Relaxed structures from a DFT study of Ru (Fm-3m); under a constant hydrostatic tension of 2 GPa, in tension along [100]

They can include metastable forms, forms that only their symmetry keeps from distorting, and reference structures, such as a clean host or a free molecule. Many lattices were held, and may come from another functional.

The crystal (Ru), relaxed in r2SCAN with its tensile strain held at 1% and its other strains free, under a hydrostatic tension of 2 GPa:
{"group": "I4/mmm", "cell": {"a": 2.673, "c": 3.83}, "sites": [["Ru", "2a", 0, 0, 0]]}

The crystal (Ru), relaxed in r2SCAN with its tensile strain held at 2.5% and its other strains free, under a hydrostatic tension of 2 GPa:
{"group": "I4/mmm", "cell": {"a": 2.661, "c": 3.887}, "sites": [["Ru", "2a", 0, 0, 0]]}

The crystal (Ru), relaxed in r2SCAN with its tensile strain held at 5% and its other strains free, under a hydrostatic tension of 2 GPa:
{"group": "I4/mmm", "cell": {"a": 2.643, "c": 3.982}, "sites": [["Ru", "2a", 0, 0, 0]]}

The crystal (Ru), relaxed in r2SCAN with its tensile strain held at 7.5% and its other strains free, under a hydrostatic tension of 2 GPa:
{"group": "I4/mmm", "cell": {"a": 2.627, "c": 4.077}, "sites": [["Ru", "2a", 0, 0, 0]]}

The crystal (Ru), relaxed in r2SCAN with its tensile strain held at 10% and its other strains free, under a hydrostatic tension of 2 GPa:
{"group": "I4/mmm", "cell": {"a": 2.612, "c": 4.172}, "sites": [["Ru", "2a", 0, 0, 0]]}

The crystal (Ru), relaxed in r2SCAN with its tensile strain held at 12.5% and its other strains free, under a hydrostatic tension of 2 GPa:
{"group": "I4/mmm", "cell": {"a": 2.599, "c": 4.267}, "sites": [["Ru", "2a", 0, 0, 0]]}

The crystal (Ru), relaxed in r2SCAN with its tensile strain held at 15% and its other strains free, under a hydrostatic tension of 2 GPa:
{"group": "I4/mmm", "cell": {"a": 2.588, "c": 4.361}, "sites": [["Ru", "2a", 0, 0, 0]]}

The crystal (Ru), relaxed in r2SCAN with its tensile strain held at 17.5% and its other strains free, under a hydrostatic tension of 2 GPa:
{"group": "I4/mmm", "cell": {"a": 2.576, "c": 4.456}, "sites": [["Ru", "2a", 0, 0, 0]]}

The crystal (Ru), relaxed in r2SCAN with its tensile strain held at 20% and its other strains free, under a hydrostatic tension of 2 GPa:
{"group": "I4/mmm", "cell": {"a": 2.564, "c": 4.551}, "sites": [["Ru", "2a", 0, 0, 0]]}

The crystal (Ru), relaxed in r2SCAN with its tensile strain held at 25% and its other strains free, under a hydrostatic tension of 2 GPa:
{"group": "I4/mmm", "cell": {"a": 2.538, "c": 4.741}, "sites": [["Ru", "2a", 0, 0, 0]]}

The crystal (Ru), relaxed in r2SCAN with its tensile strain held at 27.5% and its other strains free, under a hydrostatic tension of 2 GPa:
{"group": "I4/mmm", "cell": {"a": 2.526, "c": 4.835}, "sites": [["Ru", "2a", 0, 0, 0]]}

The crystal (Ru), relaxed in r2SCAN with its tensile strain held at 30% and its other strains free, under a hydrostatic tension of 2 GPa:
{"group": "I4/mmm", "cell": {"a": 2.515, "c": 4.93}, "sites": [["Ru", "2a", 0, 0, 0]]}

The crystal (Ru), relaxed in r2SCAN with its tensile strain held at 22.5% and its other strains free, under a hydrostatic tension of 2 GPa:
{"group": "I4/mmm", "cell": {"a": 2.551, "c": 4.646}, "sites": [["Ru", "2a", 0, 0, 0]]}

The crystal (Ru), relaxed in PBEsol with its tensile strain held at 1% and its other strains free, under a hydrostatic tension of 2 GPa:
{"group": "I4/mmm", "cell": {"a": 2.662, "c": 3.814}, "sites": [["Ru", "2a", 0, 0, 0]]}

The crystal (Ru), relaxed in PBEsol with its tensile strain held at 2.5% and its other strains free, under a hydrostatic tension of 2 GPa:
{"group": "I4/mmm", "cell": {"a": 2.65, "c": 3.871}, "sites": [["Ru", "2a", 0, 0, 0]]}

The crystal (Ru), relaxed in PBEsol with its tensile strain held at 5% and its other strains free, under a hydrostatic tension of 2 GPa:
{"group": "I4/mmm", "cell": {"a": 2.632, "c": 3.965}, "sites": [["Ru", "2a", 0, 0, 0]]}

The crystal (Ru), relaxed in PBEsol with its tensile strain held at 7.5% and its other strains free, under a hydrostatic tension of 2 GPa:
{"group": "I4/mmm", "cell": {"a": 2.616, "c": 4.06}, "sites": [["Ru", "2a", 0, 0, 0]]}

The crystal (Ru), relaxed in PBEsol with its tensile strain held at 10% and its other strains free, under a hydrostatic tension of 2 GPa:
{"group": "I4/mmm", "cell": {"a": 2.602, "c": 4.154}, "sites": [["Ru", "2a", 0, 0, 0]]}

The crystal (Ru), relaxed in PBEsol with its tensile strain held at 12.5% and its other strains free, under a hydrostatic tension of 2 GPa:
{"group": "I4/mmm", "cell": {"a": 2.589, "c": 4.249}, "sites": [["Ru", "2a", 0, 0, 0]]}

The crystal (Ru), relaxed in PBEsol with its tensile strain held at 15% and its other strains free, under a hydrostatic tension of 2 GPa:
{"group": "I4/mmm", "cell": {"a": 2.578, "c": 4.343}, "sites": [["Ru", "2a", 0, 0, 0]]}

The crystal (Ru), relaxed in PBEsol with its tensile strain held at 17.5% and its other strains free, under a hydrostatic tension of 2 GPa:
{"group": "I4/mmm", "cell": {"a": 2.566, "c": 4.437}, "sites": [["Ru", "2a", 0, 0, 0]]}

The crystal (Ru), relaxed in PBEsol with its tensile strain held at 20% and its other strains free, under a hydrostatic tension of 2 GPa:
{"group": "I4/mmm", "cell": {"a": 2.554, "c": 4.532}, "sites": [["Ru", "2a", 0, 0, 0]]}

The crystal (Ru), relaxed in PBEsol with its tensile strain held at 25% and its other strains free, under a hydrostatic tension of 2 GPa:
{"group": "I4/mmm", "cell": {"a": 2.529, "c": 4.721}, "sites": [["Ru", "2a", 0, 0, 0]]}

The crystal (Ru), relaxed in PBEsol with its tensile strain held at 27.5% and its other strains free, under a hydrostatic tension of 2 GPa:
{"group": "I4/mmm", "cell": {"a": 2.518, "c": 4.815}, "sites": [["Ru", "2a", 0, 0, 0]]}

The crystal (Ru), relaxed in PBEsol with its tensile strain held at 30% and its other strains free, under a hydrostatic tension of 2 GPa:
{"group": "I4/mmm", "cell": {"a": 2.507, "c": 4.909}, "sites": [["Ru", "2a", 0, 0, 0]]}

The crystal (Ru), relaxed in PBEsol with its tensile strain held at 22.5% and its other strains free, under a hydrostatic tension of 2 GPa:
{"group": "I4/mmm", "cell": {"a": 2.542, "c": 4.626}, "sites": [["Ru", "2a", 0, 0, 0]]}

The crystal (Ru), relaxed in RPBE with its tensile strain held at 1% and its other strains free, under a hydrostatic tension of 2 GPa:
{"group": "I4/mmm", "cell": {"a": 2.705, "c": 3.876}, "sites": [["Ru", "2a", 0, 0, 0]]}

The crystal (Ru), relaxed in RPBE with its tensile strain held at 2.5% and its other strains free, under a hydrostatic tension of 2 GPa:
{"group": "I4/mmm", "cell": {"a": 2.693, "c": 3.934}, "sites": [["Ru", "2a", 0, 0, 0]]}

The crystal (Ru), relaxed in RPBE with its tensile strain held at 5% and its other strains free, under a hydrostatic tension of 2 GPa:
{"group": "I4/mmm", "cell": {"a": 2.675, "c": 4.03}, "sites": [["Ru", "2a", 0, 0, 0]]}

The crystal (Ru), relaxed in RPBE with its tensile strain held at 7.5% and its other strains free, under a hydrostatic tension of 2 GPa:
{"group": "I4/mmm", "cell": {"a": 2.66, "c": 4.126}, "sites": [["Ru", "2a", 0, 0, 0]]}

The crystal (Ru), relaxed in RPBE with its tensile strain held at 10% and its other strains free, under a hydrostatic tension of 2 GPa:
{"group": "I4/mmm", "cell": {"a": 2.646, "c": 4.222}, "sites": [["Ru", "2a", 0, 0, 0]]}

The crystal (Ru), relaxed in RPBE with its tensile strain held at 12.5% and its other strains free, under a hydrostatic tension of 2 GPa:
{"group": "I4/mmm", "cell": {"a": 2.633, "c": 4.318}, "sites": [["Ru", "2a", 0, 0, 0]]}

The crystal (Ru), relaxed in RPBE with its tensile strain held at 15% and its other strains free, under a hydrostatic tension of 2 GPa:
{"group": "I4/mmm", "cell": {"a": 2.623, "c": 4.414}, "sites": [["Ru", "2a", 0, 0, 0]]}

The crystal (Ru), relaxed in RPBE with its tensile strain held at 17.5% and its other strains free, under a hydrostatic tension of 2 GPa:
{"group": "I4/mmm", "cell": {"a": 2.611, "c": 4.51}, "sites": [["Ru", "2a", 0, 0, 0]]}

The crystal (Ru), relaxed in RPBE with its tensile strain held at 20% and its other strains free, under a hydrostatic tension of 2 GPa:
{"group": "I4/mmm", "cell": {"a": 2.599, "c": 4.606}, "sites": [["Ru", "2a", 0, 0, 0]]}

The crystal (Ru), relaxed in RPBE with its tensile strain held at 25% and its other strains free, under a hydrostatic tension of 2 GPa:
{"group": "I4/mmm", "cell": {"a": 2.575, "c": 4.797}, "sites": [["Ru", "2a", 0, 0, 0]]}

The crystal (Ru), relaxed in RPBE with its tensile strain held at 27.5% and its other strains free, under a hydrostatic tension of 2 GPa:
{"group": "I4/mmm", "cell": {"a": 2.563, "c": 4.893}, "sites": [["Ru", "2a", 0, 0, 0]]}

The crystal (Ru), relaxed in RPBE with its tensile strain held at 30% and its other strains free, under a hydrostatic tension of 2 GPa:
{"group": "I4/mmm", "cell": {"a": 2.552, "c": 4.989}, "sites": [["Ru", "2a", 0, 0, 0]]}

The crystal (Ru), relaxed in RPBE with its tensile strain held at 22.5% and its other strains free, under a hydrostatic tension of 2 GPa:
{"group": "I4/mmm", "cell": {"a": 2.587, "c": 4.701}, "sites": [["Ru", "2a", 0, 0, 0]]}
